Calculated properties

Formula	Space group	System	Method	Remark	Surface energy [J/m²]	observed
Pd	-	(111) surface, 20.5 Å film	DFT-PBEsol	doubtful: it includes the strain energy of another functional's geometry	1.66	Pd (fcc, Fm-3m): mean surface energy = 2.1 J/m²
Pb3SeTe2	P-3m1	(10-10) surface, 3.9 Å film	DFT (LDA)	doubtful: it includes the strain energy of another functional's geometry	0.61	-
fcc Co	-	(111) surface, 10.0 Å film	DFT-PBEsol	-	2.50	Co (Fm-3m): mean surface energy = 2.282 J/m² (high temperature, near melting point)
zinc-blende GaP	F-43m	(110) surface, 11.5 Å film	DFT-r2SCAN	doubtful: it includes the strain energy of another functional's geometry	0.91	surface energy = 1.9 J/m² (zinc-blende, (110) face)
Cd2SSe	R3m	(11-20) surface, 8.6 Å film	DFT-PBE	-	0.29	-
CuPt-type In0.5Ga0.5P	-	(11-20) surface, 4.0 Å film	rSCAN	doubtful: it includes the strain energy of another functional's geometry	0.58	-
intermetallic TaNbFe4Al2	R-3m	(11-20) surface, 6.3 Å film	DFT-PBEsol	doubtful: it includes the strain energy of another functional's geometry	2.98	-
intermetallic Rh2CdSn	Fm-3m	(110) surface, 9.0 Å film	DFT-PBEsol	-	1.23	-
scheelite-type YAsO4	I41/a	(001) surface, 11.1 Å film	DFT-r2SCAN	-	0.92	-
intermetallic YSc	P-6m2	(11-20) surface, 10.3 Å film	DFT-PBE	doubtful: it includes the strain energy of another functional's geometry	1.19	-
intermetallic Mo3Al	Immm	(010) surface, 4.4 Å film	DFT-PBE	-	2.34	-
Ta3CN2	Amm2	(010) surface, 9.2 Å film	DFT-PBE	doubtful: it includes the strain energy of another functional's geometry	3.30	-
MnP-type NiSi	Pnma	(001) surface, 8.4 Å film	DFT-PBE	-	1.88	-
magnesium nickel phosphide (MgNi2P)	Pnma	(100) surface, 16.0 Å film	DFT-PBE	doubtful: it includes the strain energy of another functional's geometry	1.34	-
scandium zinc aluminum oxide (ScZnAlO4)	R3m	(11-20) surface, 4.9 Å film	DFT (LDA)	-	1.00	-
platinum nickel silicide (PtNiSi2)	Pmn21	(100) surface, 3.5 Å film	PET-OMat-S (machine-learned potential)	-	1.44	-
Ti3WCN	Imm2	(010) surface, 8.6 Å film	DFT-PBE	-	1.99	-
GeSiO4	C2221	(110) surface, 5.0 Å film	DFT-r2SCAN	-	0.73	-
BaCP2	R-3m	(10-10) surface, 9.0 Å film	LAK	doubtful: it includes the strain energy of another functional's geometry	0.13	-
W2MoSiGe5	C2	(001) surface, 20.2 Å film	RPBE	doubtful: it includes the strain energy of another functional's geometry	0.88	-
orthorhombic NiGe	Pnma	(010) surface, 5.1 Å film	WC	doubtful: it includes the strain energy of another functional's geometry	1.79	-
cubic BAs	F-43m	(110) surface, 11.9 Å film	PET-OMAD-S+D3(BJ) (machine-learned potential)	-	2.06	-
tantalum niobium carbide (Ta2NbC3)	Immm	(010) surface, 4.4 Å film	DFT (LDA)	doubtful: it includes the strain energy of another functional's geometry	2.08	-
ordered In0.5Al0.5N	Pmn21	(100) surface, 9.9 Å film	DFT (LDA)	doubtful: it includes the strain energy of another functional's geometry	1.70	-